orthorhombic Li$_5$Lu$_3$HfPt$_{12}$Be$_{49}$Zn$_2$ (space group Pmm2, no. 25)
functional: DFT (r2SCAN)
G-modulus: 128 GPa
tensile modulus: 298 GPa

orthorhombic K$_5$AlO$_4$ (space group Pbca, no. 61)
functional: DFT (r2SCAN)
G-modulus: 19 GPa
tensile modulus: 48 GPa